scalar-relativistic MP2 run on an isolated pair of neutral Br and Ir atoms, lowest electronic state found, head-on collision, by centre-of-mass energy (remark: not checked against measurements) finished: minimum interatomic separation R_min in a collision at 300 eV = 0.931 Å, minimum interatomic separation R_min in a collision at 1000 eV = 0.688 Å, minimum interatomic separation R_min in a collision at 3000 eV = 0.508 Å
r²SCAN on r²SCAN+rVV10 geometries run on gaseous iodoethane (EtI), I atom (bonded to C), isolated molecule finished: Bader effective charge of iodine in the ground state = -0.05 e, final-state Bader charge of I, including the core-hole charge = 0.51 e
HSE06 (partly with r²SCAN force constants) + T-matrix and Boltzmann transport run on wurtzite ZnO (P63mc), Sn on Zn's site, charge +2, no free-carrier scattering, 1e20 defects/cm³, averaged over directions (remark: the same calculation in r2SCAN missed its lab check on dopants that give free carriers; the defect's scattering is probably a little low; the change in the bonds probably reaches beyond the atoms calculated) finished: κ_L (300 K, boundary MFP 20 nm) = 9.07 W/(m K), κ_L (300 K, boundary MFP 100 nm) = 16.5 W/(m K), κ_L (300 K, boundary MFP 1000 nm) = 26.8 W/(m K)
r²SCAN run on amorphous InGaZnO₄ with a low mass density of 5.53 g cm⁻³, Ga atom (bonded to 4 O; 2.51 Å from the defect) at an O vacancy holding two H (charge +2; as one H on metal and a hydroxyl; the missing O was bonded to 2 In and 1 Zn; nearest metals In at 2.1 Å, In at 2.1 Å, Zn at 2.6 Å, Zn at 3.6 Å and Zn at 3.6 Å) (remark: not checked against measurements; a learned potential made the glass; without the cell's charged background, about 0.2 eV higher per unit of positive charge; with the core hole its sign may differ) finished: initial-state Ga 1s core-level binding energy shift relative to the Ga average in the defect-free film = 0.22 eV, Ga 1s binding energy shift in the initial-state approximation, relative to the same atom without the defect = 0.41 eV